First-principles data

FePd6Zn5 [C2/m], (100) surface, 13.0 Å film by HSE06 hybrid DFT → net magnetic moment 0.32 μB/atom
CrCu8 [I4/mmm], (110) surface, 10.8 Å film by HSE06 hybrid DFT → net magnetic moment 0.49 μB/atom
FePdP [P4/nmm], (100) surface, 5.4 Å film by MGGAC → net magnetic moment 0.81 μB/atom
Ag2CrO2, (10-10) film, about 10 Å thick, with Au for the outermost Ag by r2SCAN meta-GGA → net magnetic moment 0.54 μB/atom
Al3Co4GaHg4Rh4 [P-43m] by DFT (PBEsol) → net magnetic moment 0.05 μB/atom
Br2Cl4Rb2Ru [I4/mmm], (100) face, 14.2 Å thick by r2SCAN meta-GGA → net magnetic moment 0.22 μB/atom
AlCoRh2, (11-20) surface slab, ~8 Å thick by r2SCAN meta-GGA → net magnetic moment 0.59 μB/atom
Co5Cr, (100) surface slab, ~7 Å thick ({110} of the parent cubic lattice), outermost Co replaced by Mn by DFT (PBEsol) (remark: doubtful) → net magnetic moment 1.44 μB/atom